formula & system & theory & remark & result \\
\hline
amorphous SiO₂/largely crystalline HfO₂ with an oxide layer whose cations are 50% Ca and 50% Sn & - & r²SCAN with HSE06's opening & a learned potential made the glass & computed electronic band gap of the slab model 3.854 eV \\
CuInSe₂ (101) (I4̄2d)/WSe₂ (0001) (P6₃/mmc) interface & - & r²SCAN+rVV10 & - & separation work 0.22 J m⁻²; smallest cross-interface atomic separation 3.41 Å; interface dipole barrier 0.05 eV \\
P63mc CdS(11-20) on I-42d CuAlS2(110) & - & r²SCAN+rVV10 & - & separation work 0.45 J m⁻²; smallest cross-interface atomic separation 2.24 Å; interface dipole barrier -0.51 eV \\
RuSb₂ (110) (Pnnm)/Dy₂O₃ (110) (Ia3̄) junction & - & r²SCAN+rVV10 with HSE06 band edges & 4f levels left out & valence-band offset (film minus the substrate) 2.58 eV; conduction-band offset (film minus the substrate) -2.39 eV \\
BaO-terminated BaTiO₃ (001)–Nb (110) interface & - & r²SCAN+rVV10 & the interface didn't stay intact & interface spacing 2.30 Å \\
Fm-3m LaTe(100) on P-3m1 HfS2(0001) & - & r²SCAN+rVV10 & - & smallest cross-interface atomic separation 2.82 Å; interface dipole barrier -2.38 eV \\
P-3m1 Ca(OH)2(0001) on Im-3m W(110) & - & r²SCAN+rVV10 & this method missed its lab check & film's through-thickness static dielectric constant κ 4.32 \\
Pb₃Ru on top of a-Al₂O₃ & - & r2SCAN meta-GGA & a learned potential made the glass; this method failed a lab check: effective work function on HfO₂ & EWF 4.118 eV \\
ScSi(010)/Si(001) interface with Bi substituted for Si & 2D concentration of 1.69×10¹⁴ atoms per cm² & r2SCAN meta-GGA & a lone dopant may differ; an idealized interface; this method failed its lab check & relative solute energy in bulk ScSi (solute in bulk Si taken as zero) -0.39 eV \\
P63/mmc GaSe(0001) on Pm-3m CsPbF3(110) & - & r²SCAN+rVV10 & - & separation work 0.23 J m⁻²; smallest cross-interface atomic separation 3.18 Å; interface dipole barrier -0.02 eV \\
P-4m2 AlGaAs2(100) [zincblende (110)] on Ibam SiSe2(010) & - & r²SCAN+rVV10 & - & separation work 0.16 J m⁻²; smallest cross-interface atomic separation 3.55 Å; interface dipole barrier 0.14 eV \\
PbSnO₃/LaScO₃ heterojunction (substrate: LaScO₃(001)) & - & a dielectric-dependent hybrid + spin-orbit coupling & - & valence-band offset (first layer minus the second layer) 0.662 eV; computed band gap of the first layer 3.004 eV; computed band gap of the second layer 6.168 eV \\
IrSi/Si (100) metal-semiconductor junction, with B segregated at the interface & - & r²SCAN with HSE06 band edges & this method failed its lab check & electron barrier height 0.73 eV; hole barrier height 0.39 eV \\
amorphous SiO₂/largely crystalline HfO₂ with an oxide layer whose cations are 75% Ti and 25% Y & - & r2SCAN meta-GGA & a learned potential made the glass & change in threshold voltage -0.105 V; thickness added by the inserted layer 2.466 Å; energy per cation relative to the crystalline oxide 0.044 eV \\
Pm-3m CsPbBr3(100) on Fdd2 Ba3P4(010) & - & r²SCAN+rVV10 with HSE06 band edges & - & valence-band offset (film minus the substrate) -0.39 eV \\
PdTe/Ge (111) metal-semiconductor junction & - & r²SCAN with HSE06 band edges & this method failed its lab check & electron barrier height 0.71 eV; hole barrier height -0.06 eV \\
Ama2 Sr2SnS4(100) on F-43m SiC(110) & - & r²SCAN+rVV10 & - & separation work 0.83 J m⁻²; smallest cross-interface atomic separation 2.19 Å; interface dipole barrier -1.82 eV \\
AlSb/Al0.875Ga0.125Sb on GaSb(001) & - & HSE06 + spin-orbit coupling & - & conduction-band offset (second layer minus the first layer) -0.003 eV; valence-band offset (first layer minus the second layer) -0.059 eV; computed band gap of the first layer 1.456 eV; computed band gap of the second layer 1.394 eV \\
SrAg₅ (0001) (P6/mmm)/CaMg₂As₂ (0001) (P3̄m1) interface & - & r²SCAN+rVV10 & this method failed a lab check: work of separation & separation work 1.07 J m⁻² \\
Fddd Ag2SeO4(111) on R-3m RbHoS2(0001) & - & r²SCAN+rVV10 with HSE06 band edges & 4f levels left out & valence-band offset (film minus the substrate) -0.83 eV; conduction-band offset (film minus the substrate) -1.95 eV \\
In₀.₀₆₂₅Al₀.₉₃₇₅As₀.₅P₀.₅/Ge heterojunction (substrate: Ge(110)) & - & HSE06 + spin-orbit coupling & this method failed a lab check: barrier for electrons & conduction-band offset (second layer minus the first layer) 0.072 eV \\
InSe (0001) (R3m)/In₂Se₃ (101̄0) (P6₁) junction & - & r²SCAN+rVV10 with HSE06 band edges & - & valence-band offset (film minus the substrate) 0.57 eV; conduction-band offset (film minus the substrate) -0.17 eV \\
β-Ga2O3/β-AlIn0.5Ga0.5O3 on β-Ga2O3(001) & - & a dielectric-dependent hybrid + spin-orbit coupling & this method failed a lab check: barrier for holes & valence-band offset (first layer minus the second layer) -0.065 eV \\
Hf₅Te₄ (110) (I4/m)/TiB₂ (101̄2) (P6/mmm) interface & - & r²SCAN+rVV10 & - & separation work 2.19 J m⁻²; smallest cross-interface atomic separation 2.50 Å; contact potential difference 0.04 eV \\